First-principles data

O vacancy with 2 added H atoms near the amorphous Al2O3/amorphous SiO2 interface, 0.5 Å from interface 1 on the amorphous SiO2 side / TASK (remark: one site in one model; the same calculation in HSE06 missed its lab check) / E(0/-2) − E_V, with E_V of amorphous Al2O3 4.53 eV